DFT results

When a Cr interstitial in zinc-blende boron monoarsenide is calculated with r2SCAN with HSE06 band edges (remark: a lower state may be missing; less sure for a partly filled d or f shell; a charge may not be stable), the trap level Et − Ev (1+/2+) is 0.11 eV and the trap depth Ec − Et (1+/2+) is 1.72 eV.
We ran r2SCAN+rVV10 on polar orthorhombic (Pca21) Hf0.5Zr0.5O2 with Sc on 12.5% of the cation sites and compensating vacancies on 3.12% of the O sites ((111) film at 0% biaxial strain, one quasi-random Hf14Zr14Sc4O62 cell) (remark: not checked against measurements) and found that its direction-averaged clamped-strain static permittivity is 28.5, its static dielectric constant perpendicular to the film plane at constant strain is 27.7, its mean optical dielectric constant is 4.80, its static dielectric constant along the long a axis at fixed strain is 20.3, its static dielectric constant along b at fixed strain is 25.2 and its low-frequency dielectric constant along [001], the polar axis, at constant strain is 39.9.
When Si3Ge (P-4m2) with P on 12.5% of the Ge sites (1.5×10²¹ cm⁻³) (ordered alloy, periodic array of neutral dopants, at the undoped r2SCAN lattice, no spin-orbit coupling) is calculated with TASK on r2SCAN geometries (remark: not checked against measurements; the sampled k-points may miss some valleys), the EF relative to the CB edge (undoped host, equal number of excess electrons, jellium countercharge) is 0.622 eV.
We ran HSE06 on r2SCAN geometries on Ru migration by the vacancy mechanism in TaC (Fm-3m) (on Ta's site, paired with a vacancy of Ta) (remark: not checked against measurements; a hybrid on so coarse a k-mesh is unreliable in a metal; activation energies built on it missed their lab check) and found that its Em (3D) is 5.06 eV.